Simulation summary

compound & space group & case & functional & result & measured \\
\hline
Ba3Ti3O12B2 & P-62m, no. 189 & - & r2SCAN & density 4.99 g/cm³; energy above competing phases 14 meV/atom; cohesive energy 6.55 eV/atom & - \\
SrAgAs & P63/mmc & - & r2SCAN & density 6.01 g/cm³; energy above competing phases -62 meV/atom; cohesive energy 3.43 eV/atom & - \\
Tl3PS4 (thallium tetrathiophosphate) & Cmcm, no. 63 & - & r2SCAN & density 5.83 g/cm³; cohesive energy 3.19 eV/atom & Tl3PS4 (K3PS4 type, Pnma): density = 6.04 g/cm³ (X-ray density, X-ray diffraction) \\
ordered KI0.5Cl0.5 & P4/mmm, no. 123 & - & r2SCAN & density 3.01 g/cm³; energy above competing phases 94 meV/atom; cohesive energy 2.94 eV/atom & - \\
TaCoO4 & I41md, no. 109 & spin polarisation off & r2SCAN+U & density 8.19 g/cm³ & - \\
rock-salt AgCl & Fm-3m & - & r2SCAN+rVV10 & density 5.72 g/cm³; energy above competing phases -49 meV/atom; cohesive energy 2.91 eV/atom & density = 5.5 g/cm³ (cerargyrite, specific gravity, rounded), cohesive energy = 545 kJ/mol, or 2.82 eV per atom (heats of formation) \\
K2PtP2 & Cmcm & - & r2SCAN+rVV10 & density 4.33 g/cm³; energy above competing phases 28 meV/atom; cohesive energy 3.64 eV/atom & - \\
TiUO4 & C2/c, no. 15 & - & r2SCAN & density 7.97 g/cm³; energy above competing phases 29 meV/atom; cohesive energy 7.07 eV/atom & - \\